First-principles data

- Hg3SSe2 (Cc), (010)-oriented surface, d_slab = 19.3 Å: PET-OMat-S (machine-learned potential) surface energy 0.1 J m-2
- Ga3Al2P4Sb (R3m), (11-20)-oriented surface, d_slab = 7.9 Å: LDA (remark: doubtful: it includes the strain energy of another functional's geometry) surface energy 0.8 J m-2
- Ga5P2Sb3 (R3m), (11-20)-oriented surface, d_slab = 6.2 Å: r2SCAN surface energy 0.6 J m-2
- Pb3O4 (Pbam), (100)-oriented surface, d_slab = 13.6 Å: SevenNet-l3i5 (machine-learned potential) surface energy 0.2 J m-2
- Sr2MgBi2 (Cmc21), (110) surface, 14.1 Å film: r²SCAN+D3(BJ)-ATM surface energy 0.9 J m-2
- Hf2NiC (Cmcm), (110)-oriented surface, d_slab = 9.8 Å: r2SCAN surface energy 2.7 J m-2
- Sc3Pd7 (C2/m), (100) surface, 21.1 Å film: PBEsol surface energy 1.6 J m-2
- Ca2CdSb2 (Pnma), (010) surface, 4.6 Å film: HISS+SOC (remark: doubtful: it includes the strain energy of another functional's geometry) surface energy 0.7 J m-2
- Heusler Ni2MnIn, (110)-oriented surface, d_slab = 4.2 Å: AM05 (remark: doubtful: it includes the strain energy of another functional's geometry) surface energy 1.8 J m-2
- MgCd2S3 (Cmc21), (100)-oriented surface, d_slab = 6.1 Å: PET-OMAD-S+D3(BJ) (machine-learned potential) surface energy 0.7 J m-2
- In2AlNAs2 (P3m1), (11-20) surface, 5.9 Å film: PBEsol surface energy 0.6 J m-2
- Ni2CuAl (I4/mmm), (100)-oriented surface, d_slab = 5.6 Å: r²SCAN+rVV10 surface energy 2.5 J m-2
- PBr5 (Pbcm), (010)-oriented surface, d_slab = 8.8 Å: PBEsol+D3 (remark: doubtful: it includes the strain energy of another functional's geometry) surface energy 0.1 J m-2
- ScNbSi (P4/nmm), (100)-oriented surface, d_slab = 9.6 Å: r2SCAN surface energy 2.1 J m-2
- RhGa4 (P-421c), (001) surface, 9.7 Å film: BLYP (remark: doubtful: it includes the strain energy of another functional's geometry) surface energy 0.3 J m-2
- Sc3Pd2Zn3 (P-62m), (10-10) surface, 11.9 Å film: PBEsol surface energy 1.7 J m-2